First-principles data

## hexagonal CsVI3 (space group P6_3/mmc), neutral vanadium self-interstitial, 30 atoms/cell
r²SCAN results
remark: not the ground state; doubtful: two programs disagree under PBEsol
highest spin moment of any atom: 2.805 Bohr magnetons

## orthorhombic ordered Ca4Mg0.5Zn2.5 (space group Amm2)
MACE-MPA-0 (machine-learned potential) results
maximum phonon frequency at Γ (simulation cell): 210.0 1/cm
enthalpy of mixing ΔH_mix from the I4/mmm end members Ca4Mg3 and Ca4Zn3: -3.267 meV/atom

## (11-20) rhombohedral ordered Mg0.4Zn0.6S0.4Te0.6 surface (space group R3m), 6.3 Å slab
PBEsol results
specific surface energy: 0.35 J/m²

## trigonal ordered ZrSnS1.5Se2.5 (space group P3m1), Te at the Se position (site 2 of 5), 1-in-20 replacement
r²SCAN+rVV10 results
substitution energy E_sub: 0.89 eV

## monoclinic Zr3Co8Ni (space group Cm), neutral vacant Co site (site 3 of 4), 36 atoms/cell
r²SCAN results
electronic density of states near the Fermi level (within about 0.4 eV): 0.985 states/eV per atom
spin polarization near the Fermi level: -45.04 %
net spin magnetisation per cell: 28.78 Bohr magnetons
highest spin moment of any atom: 1.756 Bohr magnetons

## CoCu6Al (space group Pmmm)
PBEsol results
electronic density of states near the Fermi level (within about 0.4 eV): 0.515 states/eV per atom
highest spin moment of any atom: 1.194 Bohr magnetons

## (110) tetragonal MgNb2Ir3 surface (space group P4/mmm), 8.2 Å slab
HSE06 results
E_vac − EF: 4.53 eV

## hexagonal Y10In3Te3 (space group P-62m), neutral vacant In site, 32 atoms/cell
r²SCAN results
electronic density of states near the Fermi level (within about 0.4 eV): 0.797 states/eV per atom